Simulation summary

Within r2SCAN+rVV10, Ba5In2As6 [Pbam] is found to have a formation energy per atom of -1.2 eV atom⁻¹.